| crystal | case | method | remark | result |
|---|---|---|---|---|
| Ti(cyclo[CCHCHCHCH])(N(CH3)2)3 adsorbed on Si-terminated C54-TiSi2(111) | - | rev-vdW-DF2 | this method missed its lab check; the surface itself rearranges | formation energy (against Ti(s), CH4(g), NH3(g) and H2(g)) 8.38 eV |
| CH3O on F-precovered Ir(111) (11.6 F/nm²) | A = 1.03 nm² | RPBE//rev-vdW-DF2 | the same calculation in rev-vdW-DF2 missed its lab check on clean surfaces | formation energy (against CH4(g), H2O(g) and H2(g)) 1.35 eV; change in adsorption energy from the clean surface (positive if weaker) -0.63 eV |
| SiBrCl2 adsorbed on the Si-terminated NbSi2(10-12) surface | - | optB88-vdW//rev-vdW-DF2 | the same calculation in rev-vdW-DF2 missed its lab check | formation energy (against HCl(g), SiH4(g), HBr(g) and H2(g)) -3.47 eV |
| interstitial Cl in non-crystalline In-Ga oxide of metal ratio In:Ga = 1:1 | at a site where it rests at charge -1 as a chloride ion, with Cl bonded to Ga at 2.40 Å, Ga at 2.57 Å, In at 2.60 Å, Fermi level at the conduction band minimum, against ½Cl2 | HISS | a learned potential made the glass; not checked against measurements; one site in one model | formation energy (charge -1) -1.11 eV |
| CH2C(CH)CCH on CsCl-type RuSi(110) terminated by both Ru and Si | - | rev-vdW-DF2 | this method missed its lab check | formation energy (against CH4(g) and H2(g)) 6.41 eV |
| CHCNCH adsorbed on CoAl(110) exposing both Al and Co atoms | - | optB88-vdW//rev-vdW-DF2 | the same calculation in rev-vdW-DF2 missed its lab check | formation energy (against CH4(g), NH3(g) and H2(g)) 4.11 eV |
| O-O dimer formed by self-trapped holes (peroxide, defect charge +2) in an amorphous oxide with cation ratio In:Ga:Zn = 10:1:1 | mean value for sites at the upper valence band edge, Fermi level at Ec, measured from the defect-free film | DD-PBE0 | a learned potential made the glass; not checked against measurements, and a related check on crystals missed | formation energy (charge +2) 2.89 eV |
| CH3C(CH3)N on Cu(111) | - | rev-vdW-DF2 | this method missed its lab check | formation energy (against CH4(g), NH3(g) and H2(g)) 2.56 eV |
| Mo(CO) on Mo(321) | - | rev-vdW-DF2 | this method missed its lab check | formation energy (against Mo(s), CH4(g), H2O(g) and H2(g)) 0.83 eV |
| CF3C(O)CO on Rh(211) | - | rev-vdW-DF2 | this method missed its lab check | formation energy (against H2O(g), CH4(g), HF(g) and H2(g)) 5.10 eV |
| interstitial H2 in a-InGaZnO4 (cooling rate 3 K/ps) | site-averaged next to voids, Fermi level at Ec, reference state: gaseous H2 | HSE06 (relaxed in HSE06) | a learned potential made the glass; not checked against measurements | formation energy (charge 0, where H2 stays whole) 0.29 eV |
| an O vacancy near the interface of amorphous ZrO2 on amorphous Al2O3 | 3.0 Å into the amorphous Al2O3 from interface 1, at a site bonded to 3 Al, Fermi level at the VBM of amorphous ZrO2, against O2 molecules | HISS | one site in one model; not checked against measurements | formation energy (charge +1) 2.02 eV; formation energy (charge 0) 6.70 eV |
| N on O's site in amorphous In-Ga-Zn oxide (In:Ga:Zn = 3:2:1) | at an O site originally bonded to Ga at 1.98 Å, Ga at 2.11 Å, In at 2.12 Å, In at 2.19 Å, Fermi level at the conduction band minimum, against ½N2 and ½O2 | r2SCAN meta-GGA | a learned potential made the glass; not checked against measurements, and a related check on crystals missed; one site in one model | formation energy (charge +1) 5.82 eV; formation energy (charge -1) 4.08 eV |
| SiH3SiH adsorbed on Co/Si-terminated CoSi(100) | - | r2SCAN+rVV10//rev-vdW-DF2 | the same calculation in rev-vdW-DF2 missed its lab check; the slab's lower magnetic state isn't used | formation energy (against SiH4(g) and H2(g)) -2.14 eV |
| SiClCH3 adsorbed on Ti5Si3(0001) exposing both Si and Ti atoms | - | optB88-vdW//rev-vdW-DF2 | the same calculation in rev-vdW-DF2 missed its lab check; the program warned about an electronic state; some starts fell apart, so it may be short-lived | formation energy (against CH4(g), SiH4(g), HCl(g) and H2(g)) -2.32 eV |
| SiH2F adsorbed on Si-terminated Mo3Si(110) | - | optB88-vdW//rev-vdW-DF2 | the same calculation in rev-vdW-DF2 missed its lab check | formation energy (against HF(g), SiH4(g) and H2(g)) -2.21 eV |
| interstitial H in non-crystalline Ga-Zn oxide of metal ratio Ga:Zn = 5:1 | mean over 9 sites with 1 Ga around the site, Fermi level at the conduction band minimum, against ½H2 | HSE06 hybrid DFT | a learned potential made the glass; not checked against measurements | formation energy (charge -1, counting only the hydride at -1) 0.60 eV |
| (N2)_i in amorphous In–Ga–Zn–O (In:Ga:Zn = 1:1:2) | relative to gas-phase N2 with the Fermi level at the bottom of the conduction band, in the configuration beside a void that for defect charge 0 is molecular N2, one nitrogen atom bonded to no metal and the other to zinc at 2.49 Å | HSE06 hybrid DFT | a learned potential made the glass; not checked against measurements; without dispersion; one site in one model | formation energy (charge 0) 2.11 eV |
| CCN adsorbed on Al-terminated RuAl(100) | - | r2SCAN+rVV10//rev-vdW-DF2 | the same calculation in rev-vdW-DF2 missed its lab check | formation energy (against CH4(g), NH3(g) and H2(g)) 4.31 eV |
| interstitial H in non-crystalline In-Zn oxide of metal ratio In:Zn = 1:1 | mean over 3 sites with 1 In around the site, Fermi level at the conduction band minimum, against ½H2 | HSE06 hybrid DFT | a learned potential made the glass; not checked against measurements; some of its traps are shallow in r2SCAN, and may ionise in a larger cell | formation energy (charge -1, counting only the hydride at -1) 1.16 eV |
| C2H5 on the silicon-terminated PtSi(011) surface, Miller index referred to axes b < a < c | - | r2SCAN+rVV10//rev-vdW-DF2 | the same calculation in rev-vdW-DF2 missed its lab check | formation energy (against CH4(g) and H2(g)) -0.04 eV |
| CH3N adsorbed on Si-terminated CoSi2(111) precovered with 13.5 Si per nm² | 1.12 nm² cell | optB88-vdW//rev-vdW-DF2 | the same calculation in rev-vdW-DF2 missed its lab check on clean surfaces; the surface itself rearranges | formation energy (against CH4(g), NH3(g) and H2(g)) 0.18 eV; change in adsorption energy from the clean surface (positive if weaker) -0.85 eV |
| CH3CH2CH adsorbed on Si-terminated ZrSi2(021) (axes c < a < b) | - | optB88-vdW//rev-vdW-DF2 | the same calculation in rev-vdW-DF2 missed its lab check | formation energy (against CH4(g) and H2(g)) 1.66 eV |
| chlorine substituting for oxygen in amorphous indium gallium zinc oxide (In:Ga:Zn = 2:2:1) | O site with bonds to Ga (1.82, 1.86 Å) and Zn (1.95 Å) before defect formation, εF at the CBM, μ = ½E(Cl2) and ½E(O2) | HSE06 hybrid DFT | a learned potential made the glass; not checked against measurements; one site in one model; includes a lasting rearrangement of the glass | formation energy (charge -1) 3.10 eV |